First-principles data

crystal	system	method	remark	optical relative permittivity parallel to a	optical dielectric constant along the b axis	cc component of the high-frequency dielectric tensor ε∞
(110) superlattice composed of the perovskites SrTiO3 and SrHfO3	2+2 cation planes per period, relaxed, P1c1, axes of the pseudocubic cell with a ≤ b	DFT-LDA	the same calculation in PBEsol on the r2SCAN+rVV10 structure missed its lab check	5.19	5.19	4.96
rutile-structured TiO2 with Ti-site co-substitution of 2 Mg and 4 Sb per 12-f.u. supercell	lowest arrangement found, stress-free, space group Pmmn, the ideal rutile cell's axes a ≤ b	PBEsol on r2SCAN+rVV10 geometries	this method missed its lab check	5.24	5.24	5.72
a (001) superlattice of perovskite BaTiO3 and BaSnO3	2 and 2 cation planes in turn, stress-free, space group Amm2, pseudocubic axes a ≤ b	DFT-LDA	the same calculation in PBEsol on the r2SCAN+rVV10 structure missed its lab check; its symmetry isn't settled	5.13	5.13	5.27
perovskite CaTiO3 with 2 K on the Ca site and 1 O vacancy in 8 formula units	lowest-energy configuration found, zero stress, space group Pm, pseudocubic axes with a ≤ b ≤ c	PBEsol on r2SCAN+rVV10 geometries	this method missed its lab check	5.94	6.07	5.93
perovskite cell of 8 BaTiO3 units with co-substitution of 1 Ba by La and 1 Ti by Ga	one stress-free SQS supercell, R3m symmetry, apc ≤ bpc ≤ cpc	DFT-LDA	the same calculation in PBEsol on the r2SCAN+rVV10 structure missed its lab check	6.19	6.19	6.19
perovskite cell of 8 BaTiO3 units with co-substitution of 2 Ba by Sr and 2 Ti by Zr	monoclinic Cm, one special quasirandom structure, stress-free, pseudocubic axes a ≤ b ≤ c	DFT (PBEsol)	the same calculation in PBEsol on the r2SCAN+rVV10 structure missed its lab check	5.58	5.58	5.27